Formula; Case; Theory; Result
saddle point for the gas-phase NbF5 + SiH(CH3)3 → NbHF4 + SiF(CH3)3 ligand-exchange reaction; via the spin-singlet route; ωB97X-D3(BJ); "Nb-F distance (breaking bond) 2.06 Å; Nb-F Mayer bond order (breaking bond) 0.43; Si-H distance (breaking bond) 1.76 Å; Si-H Mayer bond order (breaking bond) 0.33; Nb-H distance (forming bond) 1.83 Å; Nb-H Mayer bond order (forming bond) 0.60"
NbF5 + Si2H6 → Nb(SiH3)F4 + SiH3F (silylation, gas phase); -; ωB97X-D3(BJ); "Nb-F distance (reacting bond in the first reactant) 1.87 Å; Nb-F Mayer bond order (reacting bond in the first reactant) 0.93; Hirshfeld charge on the Nb in the first reactant 1.16 e; Si-Si distance (reacting bond in the second reactant) 2.33 Å; Si-Si Mayer bond order (reacting bond in the second reactant) 0.95; Hirshfeld charge on the Si at the reaction site in the second reactant 0.2 e"
gaseous NbFCl3⁻; triplet, anion of: trichlorofluoroniobium; ωB97X-D3(BJ); "Nb-F distance 1.928 Å; Nb-Cl distance (center to ligand) 2.389 Å; Cl-Nb-Cl angle 107 degrees; smallest Cl-Nb-F angle 111 degrees; largest Cl-Nb-F angle 112 degrees"
an intermediate of the gas-phase ligand exchange NbF5 + AlI3 → NbF4I + AlFI2; singlet, with both the old and the new bonds; ωB97X-D3(BJ); "Nb-F distance (bond that the reaction breaks) 2.11 Å; Nb-F Mayer bond order (bond that the reaction breaks) 0.35; Al-I distance (bond that the reaction breaks) 2.60 Å; Al-I Mayer bond order (bond that the reaction breaks) 0.65; Nb-I distance (bond that the reaction forms) 2.88 Å; Nb-I Mayer bond order (bond that the reaction forms) 0.74"
vapor-phase ligand metathesis of NbF5 with AlH(CH3)2 giving NbHF4 and Al(CH3)2F; -; ωB97X-D3(BJ); "Nb-F distance (reacting bond in the first reactant) 1.87 Å; Nb-F Mayer bond order (reacting bond in the first reactant) 0.93; Hirshfeld charge on the Nb in the first reactant 1.16 e; Al-H distance (reacting bond in the second reactant) 1.59 Å; Al-H Mayer bond order (reacting bond in the second reactant) 0.94; Hirshfeld charge on the Al in the second reactant 0.55 e"
the reactant complex of the gas-phase ligand exchange NbF5 + SiH2Cl2 → NbHF4 + SiHCl2F; singlet; ωB97X-D3(BJ); "Nb-F distance (bond that the reaction breaks) 1.89 Å; Nb-F Mayer bond order (bond that the reaction breaks) 0.84; Si-H distance (bond that the reaction breaks) 1.47 Å; Si-H Mayer bond order (bond that the reaction breaks) 0.95; Nb-H distance (bond that the reaction forms) 3.90 Å; Nb-H Mayer bond order (bond that the reaction forms) 0.00"